First-principles data

diamond cubic Si (Fd-3m), Ta on Si's site, charge 0, spin 1/2, about D2d symmetry, nucleus: Si with 4 Si at 2.36 Å, 6.66 Å from the atom with the most spin, mean of 8 alike by HSE06 (remark: the isotropic part lacks core polarization) → ²⁹Si principal hyperfine coupling constant (smallest in magnitude) -1.16 MHz, median-magnitude eigenvalue of A(²⁹Si) -1.22 MHz, ²⁹Si HF tensor principal value Aii (largest in magnitude) -1.35 MHz